Computed values

Q: What does rev-vdW-DF2 give for isolated lithium adatom on an unsupported 2H-MoTe₂ monolayer?
A: The favoured charge state q for E_F in the middle of the gap is 1 e.

Q: What does HSE06 give for isolated iron adatom on an unsupported 2H-WSe₂ monolayer?
A: The favoured charge state q for E_F in the middle of the gap is 1 e, the upper end of the range of stable charges is 1 e and the most negative thermodynamically stable charge is 0.00 e.

Task: estimate the r²SCAN+rVV10 result for Mg on B's site in free-standing monolayer h-BN.
Answer: favoured charge state q for E_F in the middle of the gap -1 e

Q: What does rev-vdW-DF2 give for O substituting for S in freestanding pentagonal-structured monolayer PdS₂?
A: The favoured charge state q for E_F in the middle of the gap is 0.00 e.

Task: estimate the HSE06 result for a vacancy of Se beside a vacancy of Se across the layer in free-standing monolayer 2H-MoSe2.
Answer: favoured charge state q for E_F in the middle of the gap 0.00 e, upper end of the range of stable charges 0.00 e and most negative thermodynamically stable charge -1 e

Task: estimate the HSE06 result for isolated tin adatom on an unsupported 2H-MoS₂ monolayer.
Answer: favoured charge state q for E_F in the middle of the gap 1 e, upper end of the range of stable charges 2 e and most negative thermodynamically stable charge 0.00 e

Task: estimate the r²SCAN+rVV10 result for an adatom of H on free-standing monolayer InSe.
Answer: favoured charge state q for E_F in the middle of the gap 1 e

Task: estimate the r²SCAN+rVV10 result for O on P's site in free-standing monolayer phosphorene.
Answer: favoured charge state q for E_F in the middle of the gap 0.00 e